Computed values

Q: What does HSE06 on r2SCAN+rVV10 geometries give for wurtzite AlN with La on 8.33% of the cation sites, with the dopants confined to every second basal plane (stress-free, Al44La4N48 cell, uniform polarization reversal through the layered hexagonal structure)?
A: The calculated E_gap (at the transition state) is 3.07 eV.

Q: What does r2SCAN ΔSCF give for an O atom (of a hydroxyl; neighbours In at 2.22 Å (which has 6 O), In at 2.28 Å (5 O), In at 2.30 Å (5 O); H at 1.007 Å; 1.01 Å from the defect) at interstitial H (charge +1; as a hydroxyl; nearest metals In at 2.7 Å, Ga at 2.7 Å, In at 2.7 Å, In at 2.8 Å and In at 2.9 Å) in a-InGaZnO (In:Ga:Zn = 4:1:1) (remark: a learned potential made the glass; without the cell's charged background, about 0.2 eV higher per unit of positive charge)?
A: The O 1s core-level binding energy shift relative to the O average in the defect-free film is 1.84 eV.